{"compound": "BaOsRuO6", "space_group": "P312", "method": "r²SCAN", "remark": "doubtful", "crystal density [g/cc]": 6.419, "average nearest-neighbour interatomic distance [Å]": 2.025, "lattice parameter a [Å]": 5.283, "lattice constant c [Å]": 5.615, "mean bond length between the Ba site and its 6 nearest neighbours [Å]": 2.685}